- intermetallic TiIrCuIn [#216], cell parameters taken from ZrIrCuIn: DFT-PBEsol compression modulus 116 GPa
- Cs2PuO2F4 [#12]: SevenNet-0 (machine-learned potential) compression modulus 21 GPa
- MgSnN2 (magnesium tin nitride) [#8]: SevenNet-l3i5+D3(BJ) (machine-learned potential) compression modulus 118 GPa
- Cd2Zn2S3Se [#156]: DFT-PBEsol compression modulus 65 GPa
- LiScHf2O6 [R3]: SevenNet-0+D3(BJ) (machine-learned potential) compression modulus 136 GPa
- Ir7Pd2 [P-62m], on the lattice of Ni7Pd2: DFT-r2SCAN compression modulus 802 GPa
- intermetallic PbGa2 [#139]: PET-OMat-S (machine-learned potential) compression modulus 35 GPa
- hafnium rhodium silver silicide (HfRh4Ag2Si) [#123], cell parameters taken from HfRh4Zn2Si: DFT-HSE06 compression modulus 283 GPa
- silver thallium gallium selenide (Ag3TlGa2Se6) [#12]: PET-OMAD-S (machine-learned potential) compression modulus 68 GPa
- intermetallic IrCo2CuGa4 [#166]: MACE-MPA-0 (machine-learned potential) compression modulus 166 GPa
- intermetallic Au2Zn3Ga3 [#155]: DFT-r2SCAN compression modulus 104 GPa
- intermetallic BaMg2Au2 [#139]: PET-OMAD-S (machine-learned potential) compression modulus 49 GPa